Calculated properties

IrSbS (Pca21) by r²SCAN => G-modulus 98 GPa, Young modulus 242 GPa
SrFeH8 (P4/nmm, tetragonal) by r²SCAN => calculated band-gap energy 2.35 eV
La2O2Te (I4/mmm, tetragonal) by r²SCAN => bulk modulus 72 GPa
RbScCr2O8 (C2/m) by r²SCAN => decomposition energy per O2 released 1.93 eV per molecule, first-stage gravimetric O2 release capacity 9.9 %
Cs3ScBr6 (Fm-3m) by r2SCAN+rVV10 => ρ_calc 3.65 g/cm³, E_hull (compound itself excluded from the hull) 76 meV per atom, cohesive energy 3.54 eV/atom
CsNaSiO3 (C2/m) by r²SCAN => ρ_calc 3.56 g/cm³, cohesive energy 4.93 eV/atom
MgCoSi2O6 (C2/c, monoclinic) by r2SCAN+U => V/N 10.2 Å^3/atom
KSi3AsSe5 (P1, triclinic) by r²SCAN => net magnetic moment μ 0.00 Bohr magnetons per atom
MgGe(BO3)2 (R-3, rhombohedral) by r²SCAN => enthalpy of formation -2.48 eV/atom
Li2Ti2O5 (P4/nmm, tetragonal) by HSE => enthalpy of formation -2.87 eV/atom
Dion–Jacobson RbPrTa2O7 (P4/mmm, tetragonal) by r²SCAN (remark: 4f moments left out) => net magnetic moment μ 0.00 Bohr magnetons per atom
Ag3Sb (Pm-3m, cubic) by r²SCAN => calculated band-gap energy 0.00 eV; vs lab value: Ag3Sb (phase not stated): band gap 0 eV (metallic, no gap)
CaNi2Zn3 (P6/mmm, hexagonal) by GGA-PBE => G-modulus 42.7 GPa, Young modulus 110 GPa
norbergite-type Fe3BO6 by HSE => enthalpy of formation -1.95 eV/atom
La2Ni8Zn9 (R-3m, rhombohedral) by r²SCAN => enthalpy of formation -0.23 eV/atom
MgAlCrO4 (P4122) by r2SCAN+U => enthalpy of formation -2.98 eV/atom
AlSiSe3 (R-3, rhombohedral) by DD-RSH-CAM with spin-orbit coupling => calculated band-gap energy 2.86 eV
Cs2Hg3Te4 (Ibam, orthorhombic) by GGA-PBE => ρ_calc 6.19 g/cm³, E_hull (compound itself excluded from the hull) -53 meV per atom, cohesive energy 1.82 eV/atom
PbHgF8 (P-1, triclinic) by r²SCAN => ρ_calc 6.29 g/cm³, cohesive energy 2.52 eV/atom
Ni5H (I4/m, tetragonal) by r²SCAN => ρ_calc 8.94 g/cm³, E_hull (compound itself excluded from the hull) 40 meV per atom, cohesive energy 4.23 eV/atom, DOS at the Fermi level 1.29 per eV per atom
LiCr2O4 (C2/m, monoclinic) by r²SCAN (remark: the magnetic order is undecided) => largest local moment 2.20 μ_B, volume magnetization μ0M 0.84 T, magnitude of the spin polarization at the Fermi level 100 %, energy of the lowest non-ferromagnetic order relative to the ferromagnetic state 3.4 meV per magnetic atom
CdCl2-type NiCl2 by r2SCAN+rVV10 => calculated min. direct gap 2.52 eV; vs lab value: band gap 4.7 eV
Cs2TlF5 (P4/mmm) by r²SCAN => V/N 24.4 Å^3/atom
cubic perovskite RbZnF3 by GGA-PBE => ρ_calc 4.70 g/cm³, E_hull (compound itself excluded from the hull) -15 meV per atom, cohesive energy 3.59 eV/atom
KYSn (Pnma, orthorhombic) by r²SCAN => calculated band-gap energy 0.90 eV
N2H8S2O5 (P1, triclinic), no spin by r2SCAN+D4 => enthalpy of formation -0.77 eV/atom; vs lab value: N2H8S2O5 (phase not stated): formation enthalpy -299.5 kcal/mol (298 K)
monoclinic Pr2O3 by r²SCAN => ρ_calc 6.75 g/cm³, E_hull (compound itself excluded from the hull) 6 meV per atom; vs lab value: Pr2O3 (hexagonal, P-3m1): density 6.9 g/cm³ (298 K)
ScFe4B8 (Immm, orthorhombic) by r²SCAN => V/N 8.4 Å^3/atom
LaICl3 (P21/m, monoclinic) by HSE => calculated band-gap energy 2.10 eV
GdCu6O8I (Fm-3m, cubic) by r²SCAN => net magnetic moment μ 0.19 Bohr magnetons per atom
PaMnSi2 (P21/m, monoclinic) by r²SCAN => modulus of volume elasticity 161 GPa, G-modulus 93 GPa, Young modulus 234 GPa
ReMn6Ir6 (Immm, orthorhombic) by r²SCAN => net magnetic moment μ 0.00 Bohr magnetons per atom